{"compound": "substitutional S_Si at the coincidence boundary between B20 CoSi (001) and bcc Ta (110)", "system": "Si site, d = 0.5 Å from interface, 1.15 nm²/solute atom, surface cells 6:15, twist θ = 1°, ε(Ta) = 2.7% and -3.2%", "method": "r²SCAN", "remark": "not checked against measurements; an idealized interface, with no sites tried inside the Ta; r2SCAN probably overstates its magnetism; the host has moments that may be an artifact; the interface was relaxed in a higher electronic state", "segregation energy relative to a substitutional site in bulk CoSi (negative = favorable segregation) [eV]": -1.67}
{"compound": "Si substituting for Co at the coincidence interface of B20 CoSi(001) with two sheets of graphene", "system": "substituting on the most open Co site, one antisite atom per 0.77 nm², matched at 4:15 surface cells, rotated by 15°, graphene strained by 0.8% and -3%", "method": "r2SCAN+rVV10", "remark": "not checked against measurements; an idealized interface, with no sites tried inside the graphene; r2SCAN probably overstates its magnetism; may not be fully relaxed; the host has moments that may be an artifact; the interface was relaxed in a higher electronic state", "segregation energy relative to a substitutional site in bulk CoSi (negative = favorable segregation) [eV]": -1.97}